Computed values

At the r2SCAN meta-GGA level, the (110) cubic TiAu₂Al surface (No. 225) (slab thickness = 9.0 Å) shows an electronic density of states near the Fermi level (within about 0.2 eV) of 0.727 states/eV per atom.
At the N12 level, the (100) tetragonal MgZn₂WN₄ surface (No. 121) (slab thickness = 7.0 Å) (remark: doubtful: it includes the strain energy of another functional's geometry) shows a γ_surf of 2.15 J/m2.
At the HSEsol level, As at the Si position in SrSi2-type BaSi₂ (sublattice concentration 1/16) shows a calculated HOMO-LUMO gap of 0.000 eV.
At the HSE06 hybrid DFT level, La at the Y position in tetragonal YZnIn₂ (No. 123) (sublattice concentration 1/8) shows an electronic density of states near the Fermi level (within about 0.4 eV) of 0.309 states/eV per atom.
According to HSE06 hybrid DFT, the (110) tetragonal Sc₂RhPd surface (No. 123) (slab thickness = 11.3 Å) (remark: doubtful: it includes the strain energy of another functional's geometry) has a γ_surf of 1.43 J/m2.
According to r2SCAN meta-GGA, the (100) tetragonal CaScSe₂ surface (No. 129) (slab thickness = 7.9 Å) has a mean nearest-neighbor separation of 2.722 angstrom, a slab thickness between the outermost nuclei of 6.341 angstrom and a minimum interatomic distance of 2.613 angstrom.
At the r2SCAN meta-GGA level, a neutral H interstitial in ZrTa2C3 (C2/c) (36-atom cell) shows an electronic density of states near the Fermi level (within about 0.4 eV) of 0.262 states/eV per atom.
According to HISS, As at the Te position (3-fold site) in monoclinic Rb₂Cu₂HfTe₄ (No. 12) (As doping level: 12.5%) (remark: doubtful) has an electronic density of states near the Fermi level (within about 0.4 eV) of 0.179 states/eV per atom.